Simulation summary

- PbN2Br2 in C2/m: r²SCAN+rVV10 electron effective mass along [010] 0.35 m₀, electron m* (∥ a) 0.36 m₀, m_e* (⊥ ab) 15 m₀
- AlInMgO4 in P4122: r²SCAN ab-plane effective electron mass 0.34 m₀, electron effective mass along the c axis 0.36 m₀
- HfBr2Cl6 in C2/c: r²SCAN+rVV10 m_e* (2° from [001]) 3.4 m₀, electron effective mass along [010] 21 m₀, effective mass of conduction electrons along a direction inclined 2° to the reciprocal lattice vector a* 26 m₀
- C16H17F3N2O2 in P-1: r²SCAN+rVV10 effective mass of conduction electrons along a direction inclined 19° to the reciprocal lattice vector a* 15 m₀, conduction-band effective mass at 17° to the b direction 33 m₀
- AlTlNa2O4 in I-4: r²SCAN ab-plane effective electron mass 0.47 m₀, electron effective mass along the c axis 0.42 m₀
- ScZnKCl6 in P-31c: r²SCAN+rVV10 ab-plane effective electron mass 2.8 m₀, electron effective mass along the c axis 41 m₀
- ThH2Br2 in R-3m: r²SCAN+rVV10 ab-plane effective electron mass 1.5 m₀
- PuLa3Cs4O8 in R-3m: r²SCAN ab-plane effective electron mass 0.49 m₀, electron effective mass along the c axis 0.75 m₀
- Na3TiF7 in Cm: r²SCAN electron effective mass at 5° from [10−1] 49 m₀
- Rb3PmTb2Te6 in C2/m: r²SCAN+rVV10 electron m* (∥ a) 0.42 m₀, electron effective mass along [010] 0.42 m₀, m_e* (⊥ ab) 0.72 m₀
- Cs2BrF in P4/nmm: r²SCAN+rVV10 ab-plane effective electron mass 0.41 m₀, electron effective mass along the c axis 0.58 m₀
- CaZn2WN4 in Pmn21: r²SCAN electron m* (∥ a) 0.63 m₀, electron effective mass along [010] 1.0 m₀, electron effective mass along the c axis 1.1 m₀